First-principles data

At the HLE17 level, neutral V_Al (site 2 of 2) in trigonal ScAl5N6 (scandium aluminum nitride) (P31m) (36-atom host supercell) shows a net magnetic moment of the simulation cell (spin only) of 3 μB and a largest local magnetic moment (spin contribution) of 0.578 μB.